Computed values

1. Mn substituting for Ni at the coincidence interface of NiAl(110) with bcc Ta(110), interfacial solute density of one atom per 0.70 nm², 2:3 surface cells in coincidence at 0°, tantalum layer strained by 0.1% and 0.1%: r2SCAN meta-GGA (remark: not checked against measurements; an idealized interface, with no sites tried inside the Ta; the conductor would break within itself first) free-surface segregation energy from a substitutional site in bulk NiAl (negative if bound) (solute on the NiAl fracture surface) -0.61 eV